Computed values

- the reaction Ru(EtCp)2* → Ru(cyclo[C(CH2CH3)CCHCHCH])(EtCp)* + H* on Ru(10-15) precovered with 5.9 CO per nm², 1.69 nm² cell: optB88-vdW//rev-vdW-DF2 (remark: the same calculation in rev-vdW-DF2 missed its lab check on clean surfaces' barriers; the barrier may be too low, as DFT didn't follow the whole path; any barrier to entering the layer is left out) energy of the transition state relative to the gas-phase reactant -2.80 eV
- gaseous CoI, name: cobalt monoiodide: binary-encounter-Bethe (BEB) theory on G0W0 levels//ωB97X-D3(BJ) (remark: not checked against measurements) peak total electron-impact ionization cross section 9.14 Å², electron energy at the peak of the ionization cross section 80 eV
- the third transition state in the aqueous cleavage of the Si-Si bond of Si(OH)3-Si(SiH3)3 (a cluster model of silicon) by HF, 3 further explicit waters, etchant at 1 mol/L, associative path; at this point: H transfer: B3LYP-D4/C-PCM Si-Si distance (bond to the leaving group) 4.677 Å, magnitude of the imaginary frequency 607 cm-1
- AlN (aluminum nitride), substitutional Pd on the Al site (Pd<sub>Al</sub>), charge 0, spin 3/2, about C3v symmetry, nucleus: Al with 4 N at 1.89 to 1.91 Å, 4.98 Å from the atom with the most spin: PBEsol on HSE06 geometries quadrupole coupling eQVzz/h of ²⁷Al 2.32 MHz, net spin on the atom (in its Voronoi cell) 0.004 electrons
- N dangling bond (backed by two Si) near the interface of Si<sub>3</sub>N<sub>4</sub> on Si(001), 1.6 Å into the amorphous Si3N4 from interface 1, total charge -1, reaction: N-H + H in a bond of the channel → bare N + H2: HISS (remark: one path at one site in one model; the bonds that change differ from those named; not checked against measurements) forward barrier 2.50 eV, reverse barrier 0.66 eV, reaction energy (final less initial state) 1.84 eV
- an O vacancy near the interface of amorphous ZrO2 on amorphous Al2O3, 5.2 Å into the amorphous Al2O3 from interface 1, at a site bonded to 3 Al: HSE (remark: one site in one model) net spin moment (charge state +1) 1 μB, shortest distance across the vacancy, Al-Al (charge state +1) 3.12 Å, largest Hirshfeld spin of one atom, on Al (charge state +1) 0.32 μB
- N dangling bond (backed by two Ga and one Al) near the interface of Si<sub>3</sub>N<sub>4</sub> on the polar faces of Al<sub>0.25</sub>Ga<sub>0.75</sub>N, 1.1 Å into the Al<sub>0.25</sub>Ga<sub>0.75</sub>N from its (000-1) nitrogen-face interface with Si<sub>3</sub>N<sub>4</sub> (interface 2): r²SCAN (remark: one site in one model; the same calculation in HSE06 failed its lab check on Si and SiC) transition level above valence band of Al0.25Ga0.75N (0/-1) 1.08 eV
- α-aluminum oxide, substitutional Ge on the Al site adjacent to substitutional F on the O site (Ge<sub>Al</sub>–F<sub>O</sub>), charge -1, spin 1/2, about C1 symmetry, nucleus: O with 3 Al at 1.79 to 1.88 Å, 2.65 Å from the atom with the most spin: DD-PBE0 on HSE06 geometries (remark: this charge is never the stable one) isotropic ¹⁷O hyperfine coupling a -38.3 MHz, axial ¹⁷O hyperfine coupling b (A∥ = a + 2b) -4.93 MHz, quadrupole coupling eQVzz/h of ¹⁷O 3.07 MHz, net spin on the atom (in its Voronoi cell) 0.044 electrons
- ZrSiO4 (I41/amd), P on Si's site next to P on Si's site, charge +1, spin 1/2, about Cs symmetry, nucleus: O with 1 Si at 1.61 Å and 2 Zr at 2.19 to 2.21 Å, 2.21 Å from the atom with the most spin, mean of 2 alike: HSE (remark: this charge is never the stable one; the sign means little, as η is near 1) quadrupole coupling eQVzz/h of ¹⁷O 2.92 MHz, field-gradient asymmetry η 0.96
- GaN (gallium nitride), N self-interstitial adjacent to substitutional Al on the Ga site (N<sub>i</sub>–Al<sub>Ga</sub>), charge 0, C1 symmetry, local vibrational mode: the 6th highest of 6, in a phonon gap: r²SCAN (remark: its lab check passed, but had no case like this) isotope shift of the harmonic wavenumber (¹⁵N in place of ¹⁴N at the defect's N) -2.4 cm-1, isotope shift of the harmonic wavenumber (¹⁵N in place of ¹⁴N at an N 1.37 Å from the defect's N) -1.6 cm-1
- single interstitial Mg atom in a-Na<sub>2</sub>Si<sub>2</sub>O<sub>5</sub>, q = +2 e, Fermi level in mid-gap, arithmetic mean over the global-minimum sites of the cells: r2SCAN+rVV10 on r2SCAN geometries (remark: not checked against measurements; a learned potential made the glass) solution energy (against bulk Mg) -3.01 eV, solution energy (against a free Mg atom) -4.82 eV
- aqueous [Sb(C4H4O6)(OH)4]⁻, octahedral, singlet, ligand bound by 1 alcohol O and 1 carboxyl O, protonated at alcohol O and carboxyl O; ligand, in any protonation state: L-tartrate: B3LYP-D4/C-PCM with no outer waters O-H bond length of the most positive H 0.985 Å, zero-point energy 384.2 kJ/mol, coordination number of Sb 6
- clean InP(110), reaction PH2C(CH3)3(g) → PHC(CH3)3* + H* (dissociative adsorption; PHC(CH3)3 goes to the In atom and H to the P atom) at two top atoms that face each other across a trough (bare In and bare P), 1.47 nm² cell: rev-vdW-DF2//r2SCAN+rVV10 (remark: not checked against measurements) adsorption energy before reaction (negative if bound) -1.04 eV, reaction energy (from the separated reactants to the product) -0.55 eV
- Ru2Al3 (I4/mmm), Os2Al3-type structure, in shear on (010) along [100], other stresses relaxed: GGA-PBEsol (remark: not checked against measurements; in r2SCAN an instability sets in before the peak) engineering shear strain at the peak stress 29.8 %
- alpha-cristobalite SiO<sub>2</sub> (101) surface carrying 4.9 × 10¹⁴ single silanols/cm², band of the bend of OH bonded to Hf and Si (one mode per cell) at the reacting site after the step O-HfCl3* + O → O-HfOCl2* + Cl (earlier: HfCl4 binds at O-H and loses Cl as HCl), cell area 1.6 nm²: GGA-PBEsol (remark: such values missed their lab check in r2SCAN+rVV10; the product may have lower forms) harmonic wavenumber 1010 cm-1
- gas-phase reaction ZnCl2(NCMe) → ZnCl2 + MeCN, NCMe: acetonitrile: a collision-limit estimate on ωB97M-V//PBE0-D3(BJ) (remark: not checked against measurements) log10 of an upper bound on the high-pressure rate constant in s⁻¹ (200 °C) 9.2, log10 of an upper bound on the high-pressure rate constant in s⁻¹ (300 °C) 10.3, log10 of an upper bound on the high-pressure rate constant in s⁻¹ (400 °C) 11.1
- reaction Mo(NH2)Cp2* + H* → Mo(NH2)(Cp)* + CpH* on Mo/N-terminated β-Mo2N(001): harmonic transition-state theory on optB88-vdW//rev-vdW-DF2 (remark: the same calculation in rev-vdW-DF2 missed its lab check on barriers; an adsorbate's ring lies on the surface, and has nearly left its metal; only an estimate, as no saddle converged) log10 of the forward rate constant in s⁻¹ (200 °C, per site at unit coverages) -7.4, log10 of the forward rate constant in s⁻¹ (300 °C, per site at unit coverages) -3.9, log10 of the forward rate constant in s⁻¹ (400 °C, per site at unit coverages) -1.4
- Zn4SeS3 (P-43m), C on Se's site, an ordered alloy: r2SCAN with HSE06 band edges (remark: a charge may not be stable; the host's gap may be too narrow) transition level above valence band (+3/+2) 0.29 eV, transition level below conduction band (+3/+2) 2.74 eV
- single interstitial Nb atom in a-Ru<sub>46</sub>W<sub>28</sub>N<sub>26</sub>, optimized from starting points in the largest free-volume pockets, avg. over sites: PBEsol on r2SCAN geometries (remark: the same calculation in r2SCAN missed its lab check; a learned potential made the glass; the glass settled further at some sites; an estimate, as the glass settled further at some sites; single hops understate the barrier to diffusion) solution energy at the easiest hop's saddle (against bulk Nb) 0.32 eV
- the reaction SiCl3OH* → SiCl2OH* + Cl* on Si-terminated Mo5Si3(110): harmonic transition-state theory on RPBE//rev-vdW-DF2 (remark: the reactant is unbound in this method, so this means little) log10 of the forward rate constant in s⁻¹ (200 °C) 2.8, log10 of the forward rate constant in s⁻¹ (300 °C) 4.5, log10 of the forward rate constant in s⁻¹ (400 °C) 5.6
- TiSi<sub>2</sub> (titanium disilicide) (No. 63), Ir diffusing by the vacancy mechanism, on the Si site, paired with a V_Si, axes a < c < b: optB86b-vdW on r2SCAN geometries (remark: the same calculation in r2SCAN missed its lab check) activation energy of diffusion at a fixed vacancy concentration 1.28 eV
- the reaction Rh(MeCp)* → Rh(cyclo[C(CH2)CHCHCHCH])* + H* on Rh(111): harmonic transition-state theory on optB88-vdW//rev-vdW-DF2 (remark: the same calculation in rev-vdW-DF2 missed its lab check on barriers; an adsorbate's ring lies on the surface, and has nearly left its metal) log10 of the backward rate constant in s⁻¹ (300 °C, per site at unit coverages) 4.8
- O-vacancy defect near the interface between SiO<sub>2</sub> and GaN(1-100), 2-coordinated site (all Si) in amorphous SiO<sub>2</sub>, 4.5 Å away from interface 1: HSE (remark: one site in one model; a metastable level; this method missed its lab check) transition level above valence band of GaN (+1/0) 0.37 eV, transition level below conduction band of GaN (+1/0) 2.84 eV, transition level above valence band of amorphous SiO2 (+1/0) 1.41 eV, transition level below conduction band of amorphous SiO2 (+1/0) 6.06 eV
- β-Si<sub>3</sub>N<sub>4</sub>(0001) slab terminated by 6.0 OH and 6.0 NH per square nanometer of surface, Si atom (bonded to 3 Cl and Si) of intact adsorbed Si2Cl6, θ = 0.67 nm⁻²: r2SCAN ΔSCF on r2SCAN+rVV10 geometries (remark: not checked against measurements; the surface is metastable, as it has a lower form; partly dissociated, with a bond stretched by over 18%; a bond of the surface opens) core-level Si 2p3/2 binding-energy shift (relative to Si bonded to 3 Cl and Si in gaseous Si2Cl6) -1.08 eV, initial-state part of the Si 2p3/2 shift (relative to Si bonded to 3 Cl and Si in gaseous Si2Cl6) -0.20 eV, final-state (screening) part of the Si 2p3/2 shift (relative to Si bonded to 3 Cl and Si in gaseous Si2Cl6) -0.88 eV
- TaN (tantalum nitride) (No. 225), suspended (110)-oriented film, 0.47 nm in thickness,, number of atomic layers N = 3: PBEsol on rescaled r2SCAN geometries (remark: this method missed its lab check on elements' work functions) work function 4.41 eV
- S on Se's site in free-standing monolayer GeSe (puckered): r2SCAN+rVV10 (remark: not checked against measurements) formation energy when neutral (from α-S and solid Se) -0.13 eV
- a-In–Ga–Zn–O with cation ratio In:Ga:Zn = 4:1:1, In atom (bonded to 6 O; 3.89 Å from the defect) at an O vacancy with one H 3.2 Å away (charge -1; as H on metal; the missing O was bonded to 2 In, 1 Ga and 1 Zn; the metals nearest to the vacant site are Ga at 1.5 Å, In at 1.9 Å, In at 2.1 Å, Ga at 3.7 Å and In at 3.8 Å): HSE06 on r2SCAN geometries (remark: such values missed their lab check, which had only other elements; a learned potential made the glass; it may ionize in a larger cell; metals trap two of the electrons, and in HSE06 such forms are almost never as stable as charge +1; includes a lasting rearrangement of the glass) quadrupole coupling C_Q of ¹¹⁵In 205 MHz
- a-In–Ga–Zn–O with cation ratio In:Ga:Zn = 3:2:1, O atom (bonded to 2 In and 1 Ga at 1.85 to 2.28 Å), melt-quench model no. 6, without defects: r2SCAN with semicore states (remark: such values missed their lab check; a learned potential made the glass) quadrupole coupling C_Q of ¹⁷O 5.15 MHz
- a-GaZnO (Ga:Zn = 1:2), Ga atom (with a share of the trapped electrons; neighbours O at 1.83, 1.85 and 1.88 Å; nearest metal Zn at 2.70 Å; 1.62 Å from the defect) at an O vacancy (charge 0; the missing O was bonded to 1 Ga and 2 Zn; nearest metals Zn at 1.6 Å, Zn at 1.6 Å, Ga at 1.6 Å, Zn at 3.3 Å and Zn at 3.4 Å): r2SCAN ΔSCF (remark: not checked against measurements; a learned potential made the glass) core-level Ga 2p binding-energy shift (relative to its element's mean in the defect-free film) -0.57 eV
- C (Fd-3m), Sb on C's site, charge 0, spin 1/2, about C3v symmetry, nucleus: C with 4 C at 1.52 to 1.57 Å, 2.58 Å from the atom with the most spin, mean of 3 alike: HSE (remark: the cell is far too small for this state) principal ¹³C hyperfine value (smallest in size) 37.0 MHz, principal ¹³C hyperfine value (middle in size) 37.5 MHz, principal ¹³C hyperfine value (largest in size) 37.7 MHz, core-polarization part of the isotropic ¹³C hyperfine coupling 1.25 MHz
- monoclinic zirconium dioxide (No. 14), substitutional Y on the Zr site adjacent to substitutional F on the O site (Y<sub>Zr</sub>–F<sub>O</sub>), lowest formation energy configuration for each q: DD-r2SCAN (remark: not checked against measurements) lowest principal value of the elastic dipole (positive if it expands the crystal) (charge 0) 4.8 eV, middle principal value of the elastic dipole (positive if it expands the crystal) (charge 0) 7.9 eV, highest principal value of the elastic dipole (positive if it expands the crystal) (charge 0) 11.6 eV
- clean Ge(001)-(2×1) under −3.0% biaxial strain, reaction Si2H6(g) → SiH3* + SiH3* (dissociative adsorption; the two halves go to the two atoms of one dimer) at whichever two nearby dimer atoms give the lowest path (bare Ge and bare Ge), 2.41 nm² surface cell: HSE06-D3(BJ)//r2SCAN+rVV10 (remark: r2SCAN+rVV10 missed its lab check on barriers; a lower path may exist) activation barrier (from the adsorbed state) 1.04 eV, transition-state energy (relative to the separated reactants) 0.32 eV, reverse barrier 2.43 eV, overall barrier (largest rise from any state to a later one) 1.04 eV